Calculated properties

crystal & case & functional & remark & result \\
\hline
amorphous InGaZnO4 & O atom (of a hydroxyl; neighbours Zn at 1.98 Å (which has 4 O), In at 2.32 Å (6 O), In at 2.37 Å (7 O); H at 0.990 Å; 0.99 Å from the defect) at interstitial H (charge -1; as a hydroxyl; nearest metals In at 2.6 Å, Zn at 2.6 Å, Ga at 2.7 Å, In at 2.7 Å and In at 2.7 Å) & LAK on r2SCAN geometries & such values missed their lab check; a learned potential made the glass; metals trap two of the electrons, and in HSE06 such forms are almost never as stable as charge +1 & quadrupole coupling C_Q of ¹⁷O -4.94 MHz; field-gradient asymmetry η 0.62 \\
amorphous In-Ga-Zn-O (In:Ga:Zn = 2:3:1) & O atom (bonded to 3 In and 1 Zn at 2.01 to 2.27 Å), pristine structure from quench run 1 & r2SCAN & such values missed their lab check; a learned potential made the glass & quadrupole coupling C_Q of ¹⁷O -1.77 MHz; field-gradient asymmetry η 0.46 \\
amorphous Ga-Zn-O with Ga:Zn = 1:5 & O atom (bonded to 1 Ga and 3 Zn; 2.62 Å from the defect) at an O vacancy holding one H (charge -1; as H on metal; the missing O was bonded to 4 Zn; nearest metals Zn at 1.4 Å, Zn at 1.6 Å, Zn at 1.8 Å, Zn at 2.2 Å and Zn at 3.6 Å) & LAK on r2SCAN geometries & such values missed their lab check; a learned potential made the glass; metals trap two of the electrons, and in HSE06 such forms are almost never as stable as charge +1 & quadrupole coupling C_Q of ¹⁷O -2.93 MHz \\
amorphous In2O3 & O atom (bonded to 4 In; 2.89 Å from the defect) at an O vacancy (charge +2; the missing O was bonded to 3 In; nearest metals In at 2.1 Å, In at 2.5 Å, In at 3.3 Å, In at 3.4 Å and In at 3.5 Å) & LAK on r2SCAN geometries & such values missed their lab check; a learned potential made the glass; includes a lasting rearrangement of the glass & quadrupole coupling C_Q of ¹⁷O -3.79 MHz \\
amorphous In-Ga-Zn oxide (In:Ga:Zn = 5:1:6) & O atom (bonded to 1 In, 1 Ga and 2 Zn; 2.68 Å from the defect) at an O vacancy holding two H (charge 0; as two H on metals; the missing O was bonded to 1 In, 1 Ga and 1 Zn; nearest metals Zn at 1.9 Å, Ga at 1.9 Å, In at 2.3 Å, Zn at 3.4 Å and Zn at 3.5 Å) & HSE06 on r2SCAN geometries & such values missed their lab check; a learned potential made the glass & quadrupole coupling C_Q of ¹⁷O 2.89 MHz \\
amorphous In-Ga-Zn-O (In:Ga:Zn = 3:1:2) & O atom (bonded to 1 In, 1 Ga and 1 Zn; 3.67 Å from the defect) at an O vacancy (charge 0; the missing O was bonded to 2 In and 1 Ga; nearest metals In at 1.5 Å, In at 1.6 Å, Ga at 2.9 Å, Ga at 3.1 Å and In at 3.4 Å) & HSE06 on r2SCAN geometries & such values missed their lab check; a learned potential made the glass; it may ionize in a larger cell; includes a lasting rearrangement of the glass & quadrupole coupling C_Q of ¹⁷O 5.03 MHz \\
amorphous Ga-Zn-O with Ga:Zn = 5:1 & O atom (bonded to 3 Ga at 1.84 to 1.88 Å), pristine structure from quench run 2 & HSE06 on r2SCAN geometries & such values missed their lab check; a learned potential made the glass & quadrupole coupling C_Q of ¹⁷O 5.34 MHz \\
amorphous Ga-Zn-O with Ga:Zn = 1:2 & O atom (bonded to 1 Ga and 3 Zn at 1.84 to 2.04 Å), pristine structure from quench run 1 & r2SCAN with semicore states & such values missed their lab check; a learned potential made the glass; the sign means little, as η is near 1 & quadrupole coupling C_Q of ¹⁷O 2.00 MHz \\